Simulation summary

With PBEsol on r2SCAN+rVV10 geometries, we obtain for an unsupported (011) nanosheet comprising 8 cationic layers of orthorhombic Pca21-HfO2 (bulk P along [001], H2O surface density of 4 per 37 Å² on each of the two faces) (remark: not checked against measurements; some molecules are loosely bound and turn easily; sensitive to the arrangement of H) a vacuum level difference between the polar faces (positive minus negative) of -1.10 eV.